Calculated properties

At the r2SCAN+rVV10 level, Pca2₁ Hf0.5Zr0.5O2 with Sc on 9.38% and P on 9.38% of the cation sites (stress-free, one quasi-random Hf13Zr13Sc3P3O64 cell, single domain, axis 1 the long one and 3 along the polarization as counted from fluorite) (remark: not checked against measurements) shows an e33 of -0.33 C/m², an e31 of -0.84 C/m², an e32 of -1.08 C/m², an e15 of 0.00 C/m² and an e24 of 0.85 C/m².

According to r2SCAN+rVV10, polar orthorhombic (Pca21) Hf0.5Zr0.5O2 with Tb on 18.8% of the cation sites and compensating vacancies on 4.69% of the O sites (stress-free, one quasi-random Hf13Zr13Tb6O61 cell, single domain, axis 1 the long one and 3 along the polarization as counted from fluorite) (remark: not checked against measurements; the polar phase is strongly distorted; a more distorted form of the stress-free polar phase is lower) has an e33 of -0.28 C/m², an e31 of 0.76 C/m², an e32 of -0.33 C/m², an e15 of 0.14 C/m² and an e24 of 0.54 C/m².

According to r2SCAN+rVV10, polar orthorhombic (Pca21) Hf0.5Zr0.5O2 with Sr on 6.25% of the cation sites and compensating vacancies on 3.12% of the O sites ((001) film at +2% biaxial strain, one quasi-random Hf15Zr15Sr2O62 cell, single domain, axis 1 the long one and 3 along the polarization as counted from fluorite) (remark: not checked against measurements) has an e33 of -1.98 C/m², an e31 of -2.49 C/m², an e32 of -2.14 C/m², an e15 of -0.64 C/m² and an e24 of 0.34 C/m².

At the DFT (LDA) level, Pca2₁ ZrO2 with Mg on 6.25% and Mo on 6.25% of the cation sites (stress-free, one quasi-random Zr28Mg2Mo2O64 cell, single domain, axis 1 the long one and 3 along the polarization as counted from fluorite) (remark: not checked against measurements) shows an e33 of -1.90 C/m², an e31 of -1.71 C/m², an e32 of -1.80 C/m², an e15 of -0.24 C/m² and an e24 of 0.84 C/m².

At the DFT-HSE06 level, polar orthorhombic (Pca21) Hf0.75Zr0.25O2 with Mg on 3.12% of the cation sites and compensating vacancies on 1.56% of the O sites (stress-free, one quasi-random Hf23Zr8MgO63 cell, single domain, axis 1 the long one and 3 along the polarization as counted from fluorite) (remark: not checked against measurements) shows an e33 of -1.19 C/m², an e31 of -1.75 C/m², an e32 of -1.46 C/m², an e15 of -0.30 C/m² and an e24 of 0.54 C/m².

At the DFT (LDA) level, polar orthorhombic (Pca21) HfO2 with La on 3.12% of the cation sites and V on 3.12% of the cation sites (stress-free, one quasi-random Hf30LaVO64 cell, single domain, axis 1 the long one and 3 along the polarization as counted from fluorite) (remark: not checked against measurements) shows an e33 of -2.38 C/m², an e31 of -3.06 C/m², an e32 of -2.31 C/m², an e15 of -0.43 C/m² and an e24 of 0.57 C/m².

At the r2SCAN+rVV10 level, polar orthorhombic ZrO2 doped with 3.12% Sr (cation-site basis) with both compensating (1.56%) and uncompensated (3.12%) vacancies on the O sites (stress-free, one quasi-random Zr31SrO61 cell, single domain, axis 1 the long one and 3 along the polarization as counted from fluorite) (remark: not checked against measurements) shows an e33 of -1.89 C/m², an e31 of -1.17 C/m², an e32 of -1.78 C/m², an e15 of -0.16 C/m² and an e24 of 0.66 C/m².

According to r2SCAN+rVV10, Pca2₁ Hf0.5Zr0.5O2 with Ca on 3.12% and Ta on 6.25% of the cation sites (stress-free, one quasi-random Zr15Hf14Ta2CaO64 cell, single domain, axis 1 the long one and 3 along the polarization as counted from fluorite) (remark: not checked against measurements) has an e33 of -1.47 C/m², an e31 of -1.66 C/m², an e32 of -1.63 C/m², an e15 of -0.22 C/m² and an e24 of 0.73 C/m².

According to DFT-r2SCAN, wurtzite AlN co-doped with In (8.33% of cation sites) and Gd (8.33% of cation sites) (stress-free, one quasi-random Al40In4Gd4N48 cell, single domain) (remark: not checked against measurements) has an e33 of 1.43 C/m², an e31 of -0.58 C/m², an e15 of -0.36 C/m² and a piezoelectric modulus e31,f of a laterally clamped film of -1.05 C/m².

At the r2SCAN+rVV10 level, Sc,H-codoped polar orthorhombic HfO2 (Pca2₁) with Sc on 6.25% of cation sites and H on 3.12% of anion sites (stress-free, one quasi-random Hf30Sc2O62H2 cell, single domain, axis 1 the long one and 3 along the polarization as counted from fluorite) (remark: not checked against measurements) shows an e33 of -1.25 C/m², an e31 of -1.47 C/m², an e32 of -1.41 C/m², an e15 of -0.23 C/m² and an e24 of 0.55 C/m².

At the DFT-HSE06 level, Pca2₁ ZrO2 with Si on 3.12% and Ti on 3.12% of the cation sites (stress-free, one quasi-random Zr30SiTiO64 cell, single domain, axis 1 the long one and 3 along the polarization as counted from fluorite) (remark: not checked against measurements; the polar phase is strongly distorted; functionals disagree widely) shows an e33 of -1.67 C/m².

At the DFT-r2SCAN level, HfO2 (orthorhombic, Pca21, polar) with 6.25% of the anions replaced by S (stress-free, Hf32O60S4 cell, single domain, axis 1 the long one and 3 along the polarization as counted from fluorite) (remark: not checked against measurements) shows an e33 of -1.64 C/m², an e31 of -1.44 C/m², an e32 of -1.79 C/m², an e15 of -0.33 C/m² and an e24 of 0.49 C/m².